{"compound": "4H-SiC", "system": "mercury substitutional on silicon (HgSi), 4H polytype, charge -1, spin 1/2, on the hexagonal site of Si, about C1 symmetry, nucleus: C with 3 Si at 1.82 to 1.85 Å and 1 Hg at 2.17 Å, 3.51 Å from the atom with the most spin", "method": "r2SCAN on HSE06 geometries", "remark": "in a test radical the isotropic part was over 25% off the all-electron value", "A_iso(¹³C) [MHz]": 26.5, "¹³C anisotropic hyperfine parameter b (A∥ = a + 2b) [MHz]": 18.6}
{"compound": "diamond (C)", "system": "nitrogen-aluminum pair (NC–AlC), charge +1, spin 1/2, about Cs symmetry, nucleus: C with 4 C at 1.52 to 1.55 Å, 2.36 Å from the atom with the most spin, mean of 2 alike, the lower in isotropic coupling's size of 2 such", "method": "r2SCAN on HSE06 geometries", "remark": "probably depends on the cell's size; in a test radical the isotropic part was over 25% off the all-electron value", "A_iso(¹³C) [MHz]": 7.17, "¹³C anisotropic hyperfine parameter b (A∥ = a + 2b) [MHz]": 2.90}